BaSrIrSi (R3m) | r2SCAN+rVV10 | layer thickness between outermost nuclei 4.19 Å | layer strain when freed 1.4 % | layer spacing in the crystal 8.68 Å | shortest contact between layers 4.90 Å
ZrRhSn (No. 189), (11-21) face, half a layer of Rh termination above Sn | r2SCAN | work function 4.39 eV